We ran HSE06 hybrid DFT on TiO2(B) (space group C2/m) and found that its magnetic moment is 0.00 Bohr magnetons per atom.
We ran r2SCAN+rVV10 on Mg7Hg7ZnMoSe8S8 (space group Pm, no. 6) and found that its magnetic moment is 0.00 Bohr magnetons per atom.
When LaTaO4 (space group C2/c) is calculated with HSEsol, the magnetic moment is 0.00 Bohr magnetons per atom.
When Zn11Ni9Al2O22(OH)2 (space group C2/m, no. 12) is calculated with r2SCAN+U, the magnetic moment is 0.00 Bohr magnetons per atom.
When WO3 (tungsten trioxide) (space group I-42d, no. 122) is calculated with HSE06 hybrid DFT, the magnetic moment is 0.00 Bohr magnetons per atom.
When Zn2SeS (space group P-4m2) is calculated with r2SCAN meta-GGA, the magnetic moment is 0.00 Bohr magnetons per atom.
We ran DFT (PBEsol) on AcInTe (space group P4/nmm) and found that its magnetic moment is 0.00 Bohr magnetons per atom.
We ran r2SCAN meta-GGA on Zn3SbTe2 (space group Cmc21, no. 36) and found that its magnetic moment is 0.00 Bohr magnetons per atom.
When PbCl4 (lead tetrachloride) (space group C2/c, no. 15) is calculated with r2SCAN+rVV10, the magnetic moment is 0.00 Bohr magnetons per atom.
We ran r2SCAN+rVV10 on RuIrTe4 (space group P21/c) and found that its magnetic moment is 0.00 Bohr magnetons per atom.
When La2O2(CN2) (lanthanum dioxymonocyanamide) (space group P-3m1, no. 164) is calculated with r2SCAN meta-GGA, the magnetic moment is 0.00 Bohr magnetons per atom.
We ran HSE06 hybrid DFT on CsDyO2 (space group P63/mmc, no. 194) (remark: 4f moments left out) and found that its magnetic moment is 0.00 Bohr magnetons per atom.
We ran r2SCAN+rVV10 on AuAlF8 (space group P-1, no. 2) and found that its magnetic moment is 0.00 Bohr magnetons per atom.
When Ag16Mg8RuSi7Se32 (space group P-42m) is calculated with HSEsol, the magnetic moment is 0.00 Bohr magnetons per atom.
When MgV2O4 (space group I41/a, no. 88) is calculated with r2SCAN+U, the magnetic moment is 0.00 Bohr magnetons per atom.
When Li4Hg2Al2SiS9 (space group C2, no. 5) is calculated with r2SCAN meta-GGA, the magnetic moment is 0.00 Bohr magnetons per atom.